Computed values

| Compound | Symmetry | Functional | Result |
|---|---|---|---|
| Ti2Ge3Si | Pmma | GGA-PBEsol | density 6.20 g/cm³; energy above competing phases 16 meV/atom; states at Fermi level 0.26 per eV per atom |
| monoclinic Nb$_{3}$ScO$_{9}$ | C2/c | r²SCAN | shear modulus 11 GPa; Young's modulus 28 GPa |
| trigonal ordered AgGa$_{0.5}$Al$_{0.5}$O$_{2}$ | P-3m1 | r²SCAN | formation energy -1.79 eV per atom |
| (210) cubic MoTa$_{2}$Ti surface | F-43m | r²SCAN | work function 4.00 eV |